DFT results

Mn₃NaSe₆ (0001) (P3̄m1) by r2SCAN+rVV10 → γ_surf 0.23 J/m^2
BaGa₂Ge₂Li₂ (101̄7) (R3̄m) by r2SCAN → work function φ 3.68 eV
Ca₃Si₄ (P6₃/m) by r2SCAN → γ at τ_max 22 %, τ_ideal on (001) along [100] 6.97 GPa
AgMg2AlSe4 (I-42m) by r2SCAN → mean atomic volume 25.4 Å^3/atom
AlIn₃N₄ (Cm) by r2SCAN → shear modulus 68 GPa, Young's modulus (Y) 177 GPa
chalcopyrite As₂CdGe by G0W0@r2SCAN (with r2SCAN's spin-orbit coupling added) → calculated lowest direct G₀W₀ quasiparticle gap including SOC 0.37 eV, calculated energy difference between the lowest direct and fundamental quasiparticle gaps (G₀W₀ including spin–orbit coupling) 0.00 eV
MnFeGa2 (P4/mmm) by r2SCAN → ρ_calc 7.74 g/cm³, energy relative to competing phases -2 meV per atom, energy of cohesion 3.58 eV atom⁻¹, electronic DOS g(EF) 0.44 per eV per atom
SO2 (Aea2) by DD-r2SCANH → minimum direct energy gap less the fundamental gap with the dielectric-dependent hybrid DD-r²SCANH 0.79 eV
CaLiSb (Pnma) by r2SCAN → compression modulus 38 GPa
Zn5SeS4 (I-4m2) by HSE06 → E_f -0.95 eV atom⁻¹
AsLiMg (100) (F4̄3m) by r2SCAN → γ_surf 0.12 J/m^2
CuGeLi (P4/nmm) by r2SCAN → shear modulus 9 GPa, Young's modulus (Y) 26 GPa